DFT results

crystal  system  method  remark  ΔE_f (charge -1) [eV]
nitrogen substituting for oxygen in amorphous InGaZnO4 generated with a cooling rate of 270 K/ps  O site originally coordinated by Zn (1.93 Å) and two In (2.06, 2.13 Å), E_F at the CBM, referenced to ½N2 and ½O2  HISS  a learned potential made the glass; not checked against measurements, and a related check on crystals missed; one site in one model  4.68